[r²SCAN+rVV10] lone Si ad-atom on Cu(111): d(ad–Cu), shortest, most stable site = 2.28 Å, elevation above the unadsorbed surface's outermost atom at the energetically lowest site = 1.72 Å, Bader charge at the most stable site = 0.31 e, absolute Hirshfeld spin moment of the adatom at its most stable site = 0.00 μB, relative energy of the hcp site with respect to the fcc site = 0.046 eV